First-principles data

- ordered Ba0.5Ca0.5ZrO3 (Cmmm, orthorhombic): PBEsol formation energy per atom -3.33 eV per atom